| formula | space group | system | theory | remark | result |
|---|---|---|---|---|---|
| β-Si3N4(0001) with 6.0 NH2 and 6.0 NH per nm² | - | C atom (in C3H9Si; bonded to 3 H and Si; one of 3 alike) of the adsorbed product of the step N-H* + SiMe3Cl → N-SiMe3* + HCl, coverage 0.67 per nm² | HSE06 ΔSCF on r²SCAN+rVV10 geometries | not checked against measurements; the product may have lower forms | C 1s core-electron binding energy shift (ΔCEBE) from the C site with 3 H and one Si as bonded neighbours in an isolated SiMe3Cl molecule -1.71 eV |
| clean Ru(0001) surface | - | C atom (bonded to 3 H, and to 3 Ru of the surface) of intact adsorbed CH3, 0.99 nm⁻² coverage | PBEsol ΔSCF on r²SCAN+rVV10 geometries | not checked against measurements | C 1s binding energy shift relative to C bonded to 4 H in gas-phase CH4, with the work function of the adsorbate-free surface added -1.44 eV |
| dried a-SiO2 slab with a free OH coverage of 1.4 nm⁻² and strained Si exposed at the surface | - | C atom (bonded to 3 H and N; one of 4 alike) of intact adsorbed SiMe2(NMe2)2, 0.69 nm⁻² coverage | PBEsol ΔSCF on r²SCAN+rVV10 geometries | not checked against measurements; one small patch, and a learned potential made the glass; the surface is metastable, as it has a lower form | C 1s binding energy shift relative to C bonded to 3 H and one N in gas-phase SiMe2(NMe2)2 0.80 eV |
| monoclinic HfO2 | P2_1/c, No. 14 | C–S complex (C(O)–S(O)), charge 0, on the O site with 3 Hf at 2.04 to 2.14 Å and the O site with 4 Hf at 2.14 to 2.25 Å, atom: C with 1 S at 1.82 Å and 4 Hf at 2.18 to 2.62 Å, part of the defect | HSE06 ΔSCF on r²SCAN geometries | such values missed their lab check | C 1s XPS chemical shift vs. interstitial C (q = +4) -10.11 eV |
| Si(100)-(2×1), with one Cl on each dimer atom | - | C atom (in C7H6O; bonded to H and 2 C; one of 5 alike) of reacted benzaldehyde (inserted into a surface Si-Si bond), coverage 0.85 per nm² | r²SCAN ΔSCF on r²SCAN+rVV10 geometries | not checked against measurements; other products may be lower | core-level C 1s binding-energy shift (relative to C bonded to H and 2 C in gaseous benzaldehyde, 1.38 and 1.39 Å from its heavy neighbours) -1.32 eV; initial-state part of the C 1s shift (relative to C bonded to H and 2 C in gaseous benzaldehyde, 1.38 and 1.39 Å from its heavy neighbours) -0.03 eV; final-state (screening) part of the C 1s shift (relative to C bonded to H and 2 C in gaseous benzaldehyde, 1.38 and 1.39 Å from its heavy neighbours) -1.29 eV |
| bare Mo(110) | - | C atom (in C2H6N; bonded to 3 H and N; one of 2 alike) of reacted Mo(NtBu)2(NMe2)2 (split into C10H24MoN3 (on Mo) and C2H6N (on Mo)), coverage 0.65 per nm² | PBEsol ΔSCF on r²SCAN+rVV10 geometries | not checked against measurements; other products may be lower | core-level C 1s binding-energy shift (relative to C bonded to 3 H and N in gaseous Mo(NtBu)2(NMe2)2, after adding the adsorbate-free surface's work function) -0.60 eV |
| surface-hydroxylated (0001) α-Al2O3 (areal density of bridging OH = 15.3 nm⁻²) | - | C atom (in C13H17HfO; bonded to H, 2 C and Hf; C-C 1.45 to 1.46 Å, C-Hf 2.49 Å) of the adsorbed product of the step O-H* + Hf(MeCp)2Me(OMe) → O-Hf(MeCp)2(OMe)* + CH4, 0.73 nm⁻² coverage | HSE06 ΔSCF on r²SCAN+rVV10 geometries | not checked against measurements; the product may have lower forms | core-level C 1s binding-energy shift (relative to C bonded to H, 2 C and Hf in gaseous Hf(MeCp)2Me(OMe), 1.42, 1.42 and 2.50 Å from its heavy neighbours) -2.84 eV |
| clean (010)-oriented NiSi surface (Pnma convention, b shorter than a and c) | - | C atom (in C4H10Al; bonded to 3 H and C; one of 2 alike) of reacted AlEt3 (split into C4H10Al (on Ni) and C2H5 (on Si)), 0.89 nm⁻² coverage | r²SCAN ΔSCF on r²SCAN+rVV10 geometries | not checked against measurements; the thin slab distorts; the surface is metastable, as it has a lower form; other products may be lower | core-level C 1s binding-energy shift (relative to C bonded to 3 H and C in gaseous AlEt3, after adding the adsorbate-free surface's work function) -1.14 eV; initial-state part of the C 1s shift (relative to C bonded to 3 H and C in gaseous AlEt3, after adding the adsorbate-free surface's work function) 0.56 eV; final-state (screening) part of the C 1s shift (relative to C bonded to 3 H and C in gaseous AlEt3, after adding the adsorbate-free surface's work function) -1.70 eV |
| bare Cu(111) | - | C atom (bonded to 2 O and C) of intact adsorbed tBuCOOH, coverage 1.14 per nm² | PBEsol ΔSCF on r²SCAN+rVV10 geometries | not checked against measurements | core-level C 1s binding-energy shift (relative to C bonded to 2 O and C in gaseous tBuCOOH, after adding the adsorbate-free surface's work function) -2.12 eV |
| clean Ir(111) surface | - | C atom (bonded to H and 2 C, and to 2 Ir of the surface; C-C 1.47 to 1.51 Å, C-surface Ir 2.21 to 2.54 Å) of intact adsorbed CoCp2, 0.98 nm⁻² coverage | r²SCAN ΔSCF on r²SCAN+rVV10 geometries | not checked against measurements; partly dissociated, with a bond stretched by over 18% | C 1s binding energy shift relative to C bonded to 4 H in gas-phase CH4, with the work function of the adsorbate-free surface added -1.04 eV; C 1s BE shift due to initial-state effects, relative to C with bonds to 4 H in CH4 vapor, with the adsorbate-free surface's WF added 3.35 eV; relaxation contribution to the C 1s chemical shift relative to C bonded to 4 H in the free CH4 molecule, after addition of the adsorbate-free substrate's work function -4.39 eV |
| bare C54-TiSi2(001) | - | C atom (in C4F5; bonded to 2 F and 2 C; one of 2 alike) of reacted octafluorocyclobutane (split into F (on Ti), C4F5 (on Ti) and 2 × F (on Si and Ti)), coverage 0.64 per nm² | r²SCAN ΔSCF on r²SCAN+rVV10 geometries | not checked against measurements; the thin slab distorts; the surface is metastable, as it has a lower form; other products may be lower | core-level C 1s binding-energy shift (relative to C bonded to 2 F and 2 C in gaseous C4F8, after adding the adsorbate-free surface's work function) -4.28 eV; initial-state part of the C 1s shift (relative to C bonded to 2 F and 2 C in gaseous C4F8, after adding the adsorbate-free surface's work function) -2.20 eV; final-state (screening) part of the C 1s shift (relative to C bonded to 2 F and 2 C in gaseous C4F8, after adding the adsorbate-free surface's work function) -2.08 eV |